Computed values

amorphous oxide with a metal composition of In:Ga:Zn = 3:2:1, O atom (bonded to 2 In, 1 Ga and 1 Zn; 3.66 Å from the defect) at interstitial H (charge +1; as a hydroxyl; nearest metals Zn at 2.3 Å, Ga at 2.4 Å, In at 2.6 Å, Ga at 3.0 Å and In at 3.0 Å) | HSE06 on r2SCAN geometries (remark: such values missed their lab check; a learned potential made the glass) | ¹⁷O quadrupolar coupling constant C_Q -2.67 MHz
Ga-Zn-O in the amorphous phase (Ga:Zn at. ratio 1:1), O atom (bonded to 3 Ga; to 3 Ga and 1 Zn without the defect; 3.37 Å from the defect) at interstitial H (charge -1; as a hydroxyl; nearest metals Zn at 2.2 Å, Zn at 2.3 Å, Ga at 2.4 Å, Ga at 2.5 Å and Zn at 2.6 Å) | r2SCAN (remark: such values missed their lab check; a learned potential made the glass; metals trap two of the electrons; includes a lasting rearrangement of the glass) | ¹⁷O quadrupolar coupling constant C_Q 4.67 MHz | EFG tensor asymmetry 0.50
In-Ga-O in the amorphous phase (In:Ga at. ratio 2:1), O atom (bonded to 3 In and 1 Ga; 3.93 Å from the defect) at an O vacancy (charge 0; the missing O was bonded to 3 In; nearest metals In at 1.7 Å, In at 2.0 Å, In at 2.2 Å, In at 3.2 Å and In at 3.3 Å) | HSE06 on r2SCAN geometries (remark: such values missed their lab check; a learned potential made the glass) | ¹⁷O quadrupolar coupling constant C_Q -3.30 MHz
amorphous oxide with a metal composition of In:Ga:Zn = 1:4:1, O atom (bonded to 3 Ga and 1 Zn; 2.85 Å from the defect) at an O vacancy holding two H (charge +2; as one H on metal and a hydroxyl; the missing O was bonded to 1 In, 1 Ga and 1 Zn; nearest metals Ga at 2.1 Å, Zn at 2.2 Å, In at 2.7 Å, Ga at 2.8 Å and Zn at 3.1 Å) | r2SCAN (remark: such values missed their lab check; a learned potential made the glass) | ¹⁷O quadrupolar coupling constant C_Q 3.96 MHz | EFG tensor asymmetry 0.86